Al(N(CH₃)₂)(CH₃O)(ads) on Al₃Ta(110) with outermost Al layer was studied in optB88-vdW//rev-vdW-DF2 (remark: the same calculation in rev-vdW-DF2 missed its lab check), where its formation energy (against Al(s), CH4(g), NH3(g), H2O(g) and H2(g)) equals 0.01 eV.

Within DFT-r2SCAN, an ordered alloy with Y on 1 of 8 Al sites in AlN in P63mc (wurtzite structure, neutral Al7YN8 cell of symmetry P3m1, in shear on (10-10) along [-12-10], other stresses relaxed) is found to have a true shear stress (at 1.4% shear strain) of 1.30 GPa, a true shear stress (at 3.5% shear strain) of 3.22 GPa, a true shear stress (at 7% shear strain) of 6.11 GPa, a true shear stress (at 10.5% shear strain) of 8.53 GPa, a true shear stress (at 14% shear strain) of 10.4 GPa and a true shear stress (at 17.5% shear strain) of 11.9 GPa.

a c-ZrO₂ (100) slab in vacuum (Fm-3m, 2 cation layers) (bare slab, symmetry preserved) was studied in r²SCAN+rVV10 (remark: not checked against measurements), where its energy of the crystal that it was cut from relative to the bulk monoclinic (P21/c) phase equals 138.1 meV per cation.

Within DFT-HSE06, N on O's site in amorphous In-Ga oxide (In:Ga = 2:1) (at an O site originally bonded to In at 2.12 Å, In at 2.15 Å, In at 2.24 Å, In at 2.26 Å) (remark: a learned potential made the glass; not checked against measurements, and a related check on crystals missed; one site in one model) is found to have a transition level above valence band (+1/-1) of 2.03 eV.

Within r²SCAN+rVV10, a slab model of the orthorhombic Pca21 HfO₂ (100) surface (free-standing, 8 cation layers) (polar axis along c, 2 H₂O adsorbed on each surface per 25 Å² cell) (remark: the same calculation in HSE06 missed its lab check; sensitive to the arrangement of H; the k-mesh can miss a band edge) is found to have an ionisation energy (from the bulk band edge, mean of both faces) of 6.25 eV.

Within ωB97M-V//ωB97X-D3(BJ), the gas-phase dissociation BH2(SMe)⁺ → BH2⁺ + SMe (remark: not checked against measurements) is found to have a dissociation energy at 0 K of 3.29 eV.

the gas-phase reaction NbH(NMe2)4 → Nb(NMe2)3 + HNMe2 was studied in transition-state theory on PBE0-D3(BJ) (remark: not checked against measurements; the saddle lies below the separated products; the products need a change of spin), where its log10 of the high-pressure rate constant in s⁻¹ (200 °C) equals -3.3, its log10 of the high-pressure rate constant in s⁻¹ (300 °C) equals -0.5 and its log10 of the high-pressure rate constant in s⁻¹ (400 °C) equals 1.5.

Within transition-state theory with Eckart tunneling on ωB97M-V//ωB97X-D3(BJ), the insertion reaction TiF₄ + SiCl₂ → Ti(SiCl₂F)F₃ in the gas phase (remark: this method missed its lab check on rates; a lower saddle may exist; may be far slower at low pressure) is found to have a log10 of the rate constant in cm³ molecule⁻¹ s⁻¹ (100 °C, high-pressure limit) of -15.2, a log10 of the rate constant in cm³ molecule⁻¹ s⁻¹ (200 °C, high-pressure limit) of -15.0, a log10 of the rate constant in cm³ molecule⁻¹ s⁻¹ (300 °C, high-pressure limit) of -14.8 and a log10 of the rate constant in cm³ molecule⁻¹ s⁻¹ (400 °C, high-pressure limit) of -14.7.

Within r²SCAN+rVV10, the reaction [C5H7O2]* + HfI4 → I* + [C5H7O2]HfI3* at a full inhibitor layer of acetylacetone (enol) (bound by Hacac → C5H7O2* + ½ H2; 2.7 per nm²) on W (110), bare (1.48 nm² surface unit cell) is found to have a reacting Hf-O distance at the transition state of 2.85 Å, a reacting Hf-I distance at the transition state of 2.75 Å and a reacting I-W distance at the transition state of 2.92 Å.

The band of the Ge-H stretch of GeH bonded to three Ge (2 modes per cell) at the reacting site before the step H2S(g) → SH* + H* (at two bonded surface atoms (bare Ge and bare Ge)) on otherwise H-passivated (110) surface of Ge (1.4 nm² supercell) was studied in rev-vdW-DF2 (remark: not checked against measurements), where its infrared intensity (per cell, field normal to the surface) equals 31 km/mol.

Within DFT-HSE06, interstitial H near the interface of amorphous Al2O3 on amorphous SiO2 (3.6 Å into the amorphous SiO2 from interface 2, bonded to 1 O at charge +1, bonded to 1 Si at charge -1) (remark: one site in one model; a metastable level; a lower state of another sort isn't counted; this method missed its lab check) is found to have a transition level above valence band of amorphous Al2O3 (+1/0) of 4.94 eV, a transition level below conduction band of amorphous Al2O3 (+1/0) of 0.49 eV, a transition level above valence band of amorphous SiO2 (+1/0) of 5.43 eV, a transition level below conduction band of amorphous SiO2 (+1/0) of 2.04 eV, a transition level above valence band of amorphous Al2O3 (0/-1) of 3.26 eV and a transition level below conduction band of amorphous Al2O3 (0/-1) of 2.18 eV.

Within LDA on r²SCAN+rVV10 geometries, a polar Pca2_1 Hf₀.₅Zr₀.₅O₂(001) slab between the Ti faces of two TiN(111) electrodes shorted together (ordered-alloy film of 8 cation layers, rocksalt TiN strained to the film lattice, monodomain with sharp interfaces, P relative to cubic fluorite, 1/2 N added per outermost cation at the top interface, P directed away from the top electrode) (remark: not checked against measurements; the film became distorted at an interface; the reference film became distorted at an interface; includes any change in the interface's reconstruction) is found to have an energy change from the stoichiometric interface (relative to N2 at 0 K, uncorrected) of -3.88 eV per N added.

Within PBEsol on r²SCAN geometries, an Rh atom dissolved interstitially in amorphous Ru₅₀Zr₅₀ (seeded in the largest open-volume sites and relaxed, site-averaged) (remark: not checked against measurements; a learned potential made the glass) is found to have a solution energy (against bulk Rh) of -0.75 eV and a solution energy at the easiest hop's saddle (against bulk Rh) of 0.32 eV.

Within ωB97X-D3(BJ), the gas-phase addition Nb((CH3)3CN)(N(CH3)2)3 + H2O → Nb((CH3)3CNH)(N(CH3)2)3(OH) is found to have a H-O distance (broken bond, in the product) of 4.04 Å, a H-O Mayer bond order (broken bond, in the product) of 0.00, a Nb-O distance (new bond in the product) of 1.97 Å, a Nb-O Mayer bond order (new bond in the product) of 1.01, a H-N distance (new bond in the product) of 1.02 Å and a H-N Mayer bond order (new bond in the product) of 0.92.

the gas-phase dissociative ionization e⁻ + MeCHO → CH2CHO⁺ (rearranged) + H + 2 e⁻ (parent molecule: acetaldehyde) was studied in PBE0-D3(BJ)//ωB97X-D3(BJ), where its thermochemical threshold energy at 0 K equals 13.07 eV.

Within HSE06 ΔSCF on r²SCAN geometries, a Ga atom (with a share of the trapped electrons; neighbours O at 1.85, 1.86 and 1.97 Å; nearest metal Ga at 2.67 Å; 1.67 Å from the defect) at an O vacancy (charge 0; the missing O was bonded to 2 Ga and 1 Zn; nearest metals Ga at 1.6 Å, Ga at 1.7 Å, Zn at 2.6 Å, Ga at 3.3 Å and Zn at 3.5 Å) in amorphous InGaZnO4 of low density (5.24 g/cm³) (remark: not checked against measurements; a learned potential made the glass) is found to have a core-level Ga 2p binding-energy shift (relative to its element's mean in the defect-free film) of -0.27 eV.